According to r2SCAN+U, lithium manganese fluoride (Li2MnF5) in C2/c, No. 15 has a gap slope with pressure of -26.8 meV/GPa, a calculated gap slope with log volume of 1.48 eV, a calculated least direct gap slope with log volume of 1.32 eV, a log moment slope with log volume of 0.06 and a hydrostatic bulk modulus of 55.3 GPa.

According to r2SCAN meta-GGA, calcium indium vanadium oxide (Ca2InVO6) in P21/c, No. 14 has a gap slope with pressure of 11.2 meV/GPa, a calculated gap slope with log volume of -1.89 eV, a calculated least direct gap slope with log volume of -1.31 eV and a hydrostatic bulk modulus of 169 GPa.

According to r2SCAN meta-GGA, Al4ZnAs4Se in R3m, No. 160 has a gap slope with pressure of -26.2 meV/GPa, a calculated gap slope with log volume of 1.92 eV, a calculated least direct gap slope with log volume of -5.12 eV and a hydrostatic bulk modulus of 73.3 GPa.

According to r2SCAN meta-GGA, rhombohedral Cr2S3 in R-3 has a gap slope with pressure of -5.8 meV/GPa, a calculated gap slope with log volume of 0.43 eV, a calculated least direct gap slope with log volume of 0.02 eV, a log moment slope with log volume of 0.41 and a hydrostatic bulk modulus of 73.0 GPa.

At the r2SCAN+rVV10 level, Na3Br2Cl in Immm shows a gap slope with pressure of 139 meV/GPa, a calculated gap slope with log volume of -3.57 eV, a calculated least direct gap slope with log volume of -3.57 eV and a hydrostatic bulk modulus of 25.7 GPa.

At the r2SCAN meta-GGA level, GaSO4F in C2/c, No. 15 shows a gap slope with pressure of 117 meV/GPa, a calculated gap slope with log volume of -8.09 eV, a calculated least direct gap slope with log volume of -8.09 eV and a hydrostatic bulk modulus of 69.1 GPa.

At the r2SCAN meta-GGA level, KMnSe2O8 in P-1, No. 2 shows a gap slope with pressure of -29.4 meV/GPa, a calculated gap slope with log volume of 0.78 eV, a calculated least direct gap slope with log volume of 0.76 eV, a log moment slope with log volume of 0.04 and a hydrostatic bulk modulus of 26.6 GPa.

According to r2SCAN meta-GGA, magnesium technetium hydride (Mg3TcH7) in P63/mmc, No. 194 has a gap slope with pressure of 13.8 meV/GPa, a calculated gap slope with log volume of -0.89 eV, a calculated least direct gap slope with log volume of -0.94 eV and a hydrostatic bulk modulus of 64.6 GPa.

According to r2SCAN+U, iron vanadium oxide (FeV3O8) in Cm, No. 8 has a gap slope with pressure of -16.5 meV/GPa, a calculated gap slope with log volume of 2.54 eV, a calculated least direct gap slope with log volume of 2.74 eV, a log moment slope with log volume of 0.13 and a hydrostatic bulk modulus of 154 GPa.

According to r2SCAN meta-GGA, KNaS in Pnma has a gap slope with pressure of 160 meV/GPa, a calculated gap slope with log volume of -4.39 eV, a calculated least direct gap slope with log volume of -4.39 eV and a hydrostatic bulk modulus of 27.4 GPa.

At the r2SCAN meta-GGA level, yttrium bismuth tungsten oxide (YBiWO6) in P-31c, No. 163 shows a gap slope with pressure of -40.1 meV/GPa, a calculated gap slope with log volume of 4.82 eV and a hydrostatic bulk modulus of 120 GPa.

At the r2SCAN+U level, magnesium iron oxide (MgFe2O5) in Cmcm, No. 63 shows a gap slope with pressure of 1.5 meV/GPa, a calculated gap slope with log volume of -0.21 eV, a calculated least direct gap slope with log volume of -0.48 eV, a log moment slope with log volume of 0.37 and a hydrostatic bulk modulus of 136 GPa.

At the r2SCAN+rVV10 level, C28H22CuN8O6 in P-1, No. 2 shows a gap slope with pressure of -32.3 meV/GPa, a calculated gap slope with log volume of 0.45 eV, a calculated least direct gap slope with log volume of 1.05 eV and a hydrostatic bulk modulus of 14.0 GPa.

At the r2SCAN+rVV10 level, niobium telluride (Nb2Te9) in P-1, No. 2 shows a gap slope with pressure of -216 meV/GPa, a calculated gap slope with log volume of 3.49 eV, a calculated least direct gap slope with log volume of 3.28 eV and a hydrostatic bulk modulus of 16.1 GPa.

At the r2SCAN+U level, Sr(VO)2(PO4)2·4H2O in Cc, No. 9 shows a gap slope with pressure of 8.4 meV/GPa, a calculated gap slope with log volume of -0.65 eV, a calculated least direct gap slope with log volume of -0.40 eV, a log moment slope with log volume of 0.15 and a hydrostatic bulk modulus of 77.4 GPa.

At the r2SCAN+rVV10 level, hexagonal GST-124 in R-3m, No. 166 shows a gap slope with pressure of -149 meV/GPa, a calculated gap slope with log volume of 4.81 eV, a calculated least direct gap slope with log volume of 6.92 eV and a hydrostatic bulk modulus of 32.4 GPa.

At the r2SCAN+rVV10 level, VCl5 in P-1 shows a gap slope with pressure of -47.0 meV/GPa, a calculated gap slope with log volume of 0.70 eV, a calculated least direct gap slope with log volume of 0.16 eV and a hydrostatic bulk modulus of 14.9 GPa.

At the r2SCAN meta-GGA level, CaAlPO in Pmc21 shows a gap slope with pressure of 28.7 meV/GPa, a calculated gap slope with log volume of -2.17 eV, a calculated least direct gap slope with log volume of -0.38 eV and a hydrostatic bulk modulus of 75.9 GPa.

According to r2SCAN+rVV10, PdSiSeS2 in C2/m, No. 12 has a gap slope with pressure of -63.4 meV/GPa, a calculated gap slope with log volume of 1.45 eV, a calculated least direct gap slope with log volume of 0.98 eV and a hydrostatic bulk modulus of 22.8 GPa.

According to r2SCAN meta-GGA, rubidium sodium platinum phosphide (RbNaPtP2) in Cmcm, No. 63 has a gap slope with pressure of -232 meV/GPa, a calculated gap slope with log volume of 6.96 eV, a calculated least direct gap slope with log volume of 5.20 eV and a hydrostatic bulk modulus of 30.0 GPa.

At the r2SCAN+U level, CrSbO4 (chromium antimonate) in Cmmm, No. 65 shows a gap slope with pressure of 18.1 meV/GPa, a calculated gap slope with log volume of -3.96 eV, a calculated least direct gap slope with log volume of -3.98 eV, a log moment slope with log volume of 0.15 and a hydrostatic bulk modulus of 218 GPa.

According to r2SCAN+U+rVV10, CrSbF10 in P21/c, No. 14 has a gap slope with pressure of -27.2 meV/GPa, a calculated gap slope with log volume of 0.47 eV, a calculated least direct gap slope with log volume of 0.42 eV, a log moment slope with log volume of -0.03 and a hydrostatic bulk modulus of 17.1 GPa.

At the r2SCAN meta-GGA level, europium ruthenium oxide (Eu3RuO7) in Cmcm, No. 63 shows a gap slope with pressure of 13.6 meV/GPa, a calculated gap slope with log volume of -1.77 eV, a calculated least direct gap slope with log volume of -1.78 eV, a log moment slope with log volume of 0.06 and a hydrostatic bulk modulus of 130 GPa.

At the r2SCAN meta-GGA level, rubidium gallium chromium oxide (RbGaCr2O8) in C2/m, No. 12 shows a gap slope with pressure of 11.5 meV/GPa, a calculated gap slope with log volume of -0.28 eV, a calculated least direct gap slope with log volume of -0.04 eV and a hydrostatic bulk modulus of 24.1 GPa.